Crystal	Case	Method	Remark	Result
amorphous Al2O3 with 7.2 OH per nm²	inhibitor layer of pyridine (bound by pyridine → pyridine*), 1.11 nm² cell	rev-vdW-DF2//r²SCAN+rVV10	r2SCAN+rVV10 missed its lab check on layers' densities and losses; one more molecule would fit; one patch of a glass that a learned potential made; the slab has a lower form	saturation coverage, until sites run out or further molecules gain over 0.5 eV less than the first 0.9 molecules per nm²
single gas-phase pair of neutral Ge and Ru atoms	lowest electronic state found, spin-unrestricted	scalar-relativistic r²SCAN	-	net number of unpaired electrons at 0.8 Å 0.00; net number of unpaired electrons at 0.9 Å 0.00; net number of unpaired electrons at 1 Å 0.00; net number of unpaired electrons at 1.1 Å 0.00; net number of unpaired electrons at 1.2 Å 0.00; net number of unpaired electrons at 1.3 Å 0.00
ZnO (P63mc) with Sb on 2.78% of the Zn sites (1.2×10²¹ cm⁻³)	periodic array of neutral dopants, at the undoped r2SCAN lattice, site symmetry 3m, no spin-orbit coupling	HSE06 on r²SCAN geometries	not checked against measurements	computed undoped band-gap energy E$_{g0}$ 2.514 eV
AlF$_2$ adsorbed on the Al-terminated (110) surface of γ-TiAl	-	optB88-vdW//rev-vdW-DF2	the same calculation in rev-vdW-DF2 missed its lab check	E$_f$ [reference phases: Al(s), HF(g), H$_2$(g)] -4.18 eV
bare C54-TiSi2(001)	MoO2Br2 adsorbed, 1.57 nm² cell, gas at 10 Pa	transition-state theory on r²SCAN+rVV10	not checked against measurements; includes a rearrangement of the surface; the slab has a lower form	log10 θ$_{mol}$,eq (fractional, non-reactive) at 250 °C 0.0
amorphous InGaZnO4 with 6.9 OH per nm²	surface O atom (bonded to H, Zn and Ga; 0.5 Å below the adsorbate-free surface's top heavy atom) beside reacted hexafluoroacetylacetone (enol) (split into C5HF6O2 (on Ga) and H (on O)), coverage 0.86 per nm²	r²SCAN ΔSCF on r²SCAN+rVV10 geometries	its lab check passed, but had no case like this; one small patch, and a learned potential made the glass; the surface is metastable, as it has a lower form; other products may be lower	O 1s binding energy (referenced to the vacuum level of the adsorbate-free surface, calibrated to one measured line) 536.88 eV; O 1s chemical shift referenced to the substrate's own O 1s line 2.33 eV; O 1s initial-state shift vs. the substrate line 0.91 eV; O 1s XPS shift due to final-state effects, measured from the substrate's own peak 1.42 eV
ferroelectric orthorhombic (Pca2_1) Hf$_{0.5}$Zr$_{0.5}$O$_2$ with 1.56% uncompensated oxygen vacancies (per O site)	stress-free, one quasi-random Hf16Zr16O63 cell	r²SCAN	not checked against measurements	mean static relative permittivity at constant strain 23.6; mean high-frequency relative permittivity 5.07; long-axis (a) static dielectric constant, strain-clamped 20.7; strain-clamped static dielectric constant ε$_{bb}$ 25.6; static relative permittivity ε$_r$ along the polar c-axis at constant strain 24.6
gaseous SiCl2(OiPr)	name: dichloro(isopropoxo)silicon	ωB97X-D3(BJ)	-	zero-point energy 2.807 eV
an isolated pair of neutral Mn and Sb atoms	lowest electronic state found, spin-unrestricted	scalar-relativistic r²SCAN	-	expectation value of S² at a separation of 0.3 Å 1.00; expectation value of S² at a separation of 0.35 Å 1.00; expectation value of S² at a separation of 0.4 Å 2.33; expectation value of S² at a separation of 0.45 Å 6.01; expectation value of S² at a separation of 0.5 Å 2.01; expectation value of S² at a separation of 0.6 Å 2.01
gaseous IrI(CO)	name: carbonyliodoiridium	binary-encounter-Bethe (BEB) theory on Hartree-Fock orbitals with an ωB97M-V threshold	not checked against measurements; Hartree-Fock's electronic state may differ from DFT's; a ground state's spin is unsure	total ionization cross section at an incident electron energy of 10 eV 0.588 Å²; total ionization cross section at an incident electron energy of 12 eV 1.71 Å²; total ionization cross section at an incident electron energy of 15 eV 3.80 Å²; total ionization cross section at an incident electron energy of 20 eV 6.70 Å²; total ionization cross section at an incident electron energy of 30 eV 10.5 Å²; total ionization cross section at an incident electron energy of 50 eV 13.1 Å²
the gas-phase ion-pair formation e⁻ + NbOF2 → NbF2⁺ + O⁻ + e⁻	-	r²SCAN-D4//ωB97X-D3(BJ)	not checked against measurements	reaction threshold energy from thermochemistry at 0 K 14.16 eV
antipolar orthorhombic (Pbca) Hf$_{0.5}$Zr$_{0.5}$O$_2$ doped with 6.25 cat.% Gd, charge-compensated by oxygen vacancies on 1.56% of the O sites	clamped to the polar phase's (111) plane at -1% biaxial strain, in its own lowest orientation, one quasi-random Hf15Zr15Gd2O63 cell	HSE06 on r²SCAN+rVV10 geometries	not checked against measurements; 4f levels left out	highest occupied electronic level measured from that of the polar Pca2_1 film, with energies lined up at the anions -0.09 eV; ΔE$_{CBM}$ vs polar Pca21 film (anion alignment) 0.03 eV
single gas-phase pair of neutral Ta and Pt atoms	lowest electronic state found, head-on collision, by centre-of-mass energy	scalar-relativistic ωB97M-V	not checked against measurements	r$_{min}$(E = 300 eV) 0.993 Å; r$_{min}$(E = 1000 eV) 0.766 Å; r$_{min}$(E = 3000 eV) 0.582 Å
La–Si co-doped polar o-phase ZrO$_2$ (Pca2_1) with La on 12.5% and Si on 6.25% of cation sites, compensated by vacancies on 3.12% of O sites	stress-free, one quasi-random Zr26La4Si2O62 cell	PBEsol	not checked against measurements; the polar phase is strongly distorted	unit-cell parameter a 5.343 Å; cell length b 5.114 Å; unit-cell edge c 5.147 Å
gaseous SnH2(OMe)2	name: dihydridodimethoxotin	PBE0-D3(BJ)//ωB97X-D3(BJ)	not checked against measurements	vertical IP 9.56 eV; adiabatic ionization potential 8.99 eV; EA (adiabatic) 0.47 eV; negative-ion vertical detachment energy 2.11 eV
amorphous In-Ga-Zn oxide (In:Ga:Zn = 2:3:1)	random atom, defect-free	HSE06 ΔSCF on r²SCAN geometries	not checked against measurements; a learned potential made the glass	In 3d BE shift vs. the defect-free film's In mean (highest of 4 sites) 0.15 eV; 1σ width of the In 3d core-level shift (CLS) distribution for 4 sites 0.37 eV; ΔE$_B$(O 1s) relative to the O average in the defect-free film (mean of 16 sites) 0.05 eV; O 1s core-level shift (CLS) from the mean O 1s BE of the defect-free film, minimum across 16 sites -0.74 eV; O 1s BE shift vs. the defect-free film's O mean (highest of 16 sites) 0.65 eV; 1σ width of the O 1s core-level shift (CLS) distribution for 16 sites 0.42 eV
elementary step BHI* + * → BH* + I* on Mo(110)	-	harmonic transition-state theory on RPBE//rev-vdW-DF2	no saddle, as the path falls straight to the products	log10 k$_{fwd}$ (s⁻¹) at 200 °C 12.0; log10 k$_{fwd}$ (s⁻¹) at 300 °C 12.0; log10 k$_{fwd}$ (s⁻¹) at 400 °C 12.1; log10 of the backward rate constant in site⁻¹ s⁻¹ at 300 °C and unit coverages 4.2
the gas-phase reaction Si(NMe2)3(OiPr) → Si(NMe2)2(OiPr) + NMe2	-	a collision-limit estimate on CCSD(T)//PBE0-D3(BJ)	not checked against measurements	maximum possible log10 k∞ at 200 °C, k∞ in s⁻¹ -25.9; maximum possible log10 k∞ at 300 °C, k∞ in s⁻¹ -17.8; maximum possible log10 k∞ at 400 °C, k∞ in s⁻¹ -12.1
gaseous RhCl(CO)	name: carbonylchlororhodium	B2GP-PLYP-D3(BJ)//ωB97X-D3(BJ)	the singlet is spin-contaminated, so the true gap may differ much; a ground state's spin is unsure	ΔE(triplet → singlet) excluding zero-point energy 0.22 eV
amorphous InGaO_x (In/Ga = 1/1)	Ga atom (bonded to 5 O; 3.83 Å from the defect) at an O vacancy (charge +2; the missing O was bonded to 3 In and 1 Ga; nearest metals In at 2.2 Å, Ga at 2.3 Å, In at 2.5 Å, In at 2.6 Å and Ga at 3.8 Å)	r²SCAN	such values missed their lab check; a learned potential made the glass	NQCC C_Q for Ga-71 19.5 MHz; EFG asymmetry parameter η 0.72
cleavage of the free Be(OH) cation into Be⁺ and a neutral OH fragment	-	ωB97M-V//ωB97X-D3(BJ)	not checked against measurements	0 K dissociation energy 5.42 eV
clean Si0.5Ge0.5(001)-2×1	reaction BH3(g) → BH2* + H* (dissociative adsorption) at the two atoms of one dimer (bare Si and bare Si), 2.46 nm² cell	RPBE//r²SCAN+rVV10	r2SCAN+rVV10 missed its lab check on barriers; one random arrangement of the alloy	surface reaction barrier from the adsorbed reactant, E$_{act}$ 0.10 eV; transition-state energy relative to the separated reactants -1.49 eV; reverse activation barrier E$_a$(rev) 0.03 eV
gas-phase dissociative electron attachment e⁻ + SiEt → Si⁻ + C2H5	-	PBE0-D3(BJ)//ωB97X-D3(BJ)	not checked against measurements	reaction threshold energy from thermochemistry at 0 K 1.32 eV
2H-tungsten diselenide	complex of a selenium vacancy and phosphorus on the selenium site ($\mathrm{V_{Se}}$–$\mathrm{P_{Se}}$), 2H polytype, at the measured lattice, charge -1, atom: P with 3 W at 2.42 to 2.46 Å, part of the defect	HSE06 ΔSCF on r²SCAN geometries	such values missed their lab check, which had only other elements	P 2p core-level binding energy shift relative to substitutional P on the Se site in charge state -1 0.04 eV
the gas-phase dissociative ionization e⁻ + InCl2I → InClI + Cl⁺ + 2 e⁻	-	r²SCAN-D4//ωB97X-D3(BJ)	not checked against measurements	reaction threshold energy from thermochemistry at 0 K 16.60 eV
GaN(0001)–Al$_2$SiO$_5$ interface structure	Si atom (bonded to 4 O at 1.58 to 1.69 Å; 2.9 Å into the amorphous Al2SiO5 from the interface at the N face (000-1) of GaN) in a stack	HSE06 ΔSCF	atoms' shifts narrowly missed their lab check; one small model of the interface; the frozen core made Si's shifts 12% too large in test molecules	Si 2p BE shift (reference: mean peak position inside the amorphous Al$_2$SiO$_5$ film) 0.39 eV
initially bare rutile TiO2(110), after replacing 0.9 O per nm² by 2 Cl each	1.15 nm² cell	r²SCAN+rVV10	a rebuilt layer, which a real surface needn't reach; sensitive to the slab's thickness	average Bader charge on added Cl atoms coordinated to 2 Ti -0.63 e; ⟨d(Cl–Ti)⟩ for added Cl bonded to 2 Ti 2.455 Å
OH-terminated amorphous SiO$_2$ (4.1 OH nm⁻²)	reaction [CHO2]* + Ru(EtCp)2 → EtCp* + [CHO2]Ru(EtCp) (Ru(EtCp)2 = bis(ethylcyclopentadienyl)ruthenium) at a full inhibitor layer of HCOOH (bound by HCOOH + OH* → CHO2* + H2O; 4.1 per nm²), less one molecule per cell,, 1.45 nm² cell, gas at 10 Pa	transition-state theory on ωB97M-V//r²SCAN+rVV10	not checked against measurements; from a constrained structure, not a true saddle; one patch of a glass that a learned potential made; the constraint may raise the top; the slab has a lower form; with estimated vibrations	common logarithm of the forward reaction rate coefficient (per second, from the adsorbed state) at 250 °C -25.6
amorphous SiOCN (hydrogen content 11 at.%, cell composition Si$_{40}$O$_{40}$N$_{18}$C$_{10}$H$_{14}$)	one NO molecule, at one cell's bottleneck, in a ring of 9 Si, 2 C, 4 N and 3 O atoms, centred 1.96 Å from the nearest atom of the undisturbed glass, closest contact N to H 2.33 Å	PBE0-D3(BJ) on r²SCAN+rVV10 geometries	not checked against measurements; the glass is a bond-switching model; the search can miss sites where the gas takes an electron or reacts	activation energy for permeation, from the gas phase to the top of the easiest path through the glass 0.82 eV; energy barrier for diffusion along the easiest path through the glass (highest point minus lowest-energy site) 1.16 eV
the aqueous cleavage of the Si-Cl bond of Si(OSiH3)(OH)2-Cl (a cluster model of SiO2 with leftover Cl) by water	3 further explicit waters, in pure water, direct path with no adduct	r²SCAN-D4/SMD//B3LYP-D4	this method missed its lab check; the change with temperature is unreliable	common logarithm of the transition-state theory (TST) rate per bond per second in pure water at 80 °C 5.8; common logarithm of the transition-state theory (TST) rate per bond per second in pure water at 160 °C 5.7
gas-phase dissociation Zn(SMe)2⁻ → Zn(SMe) + SMe⁻	-	ωB97M-V//ωB97X-D3(BJ)	not checked against measurements	0 K dissociation energy 2.08 eV
a single Mo adatom on one layer of pseudomorphic Rh on Cu(111)	-	PBEsol	the added element's arrangement is assumed	shortest adatom–Rh bond length at the saddle point of the hop with the lowest activation energy 2.28 Å; saddle-point height over the outermost atom of the clean surface, lowest-energy hopping path 1.87 Å; Bader charge at the saddle point for the most favorable hop 0.73 e; abs(m$_s$) of the adatom from Hirshfeld partitioning, saddle point of the lowest-barrier hop 0.00 Bohr magnetons